First-principles data

intergranular diffusion of nitrogen along the Σ5(310)[001] symmetrical tilt boundary of bcc molybdenum / r2SCAN meta-GGA (remark: this method missed its lab check) / relative stability of substitutional N (energy above the lowest-energy N state there): 2.05 eV / interstitial N energy relative to the most stable N site there: 0.00 eV
bulk diffusion of N in fcc Rh / DFT (PBEsol) (remark: the same calculation in r2SCAN missed its lab check) / relative stability of substitutional N (energy above the lowest-energy N state there): 1.64 eV / interstitial N energy relative to the most stable N site there: 0.00 eV